| compound | symmetry | method | VB1–VB2 splitting [eV] |
|---|---|---|---|
| ReClF₃ | P1̄ | r2SCAN+rVV10 | 0.10 |
| SrAg₂P₄O₁₂ | P4/nbm | r2SCAN | 0.06 |
| Ba₃CrN₄ | Pnma | r2SCAN | 0.00 |
| BaLuCuSe₂S | Cmcm | r2SCAN | 0.06 |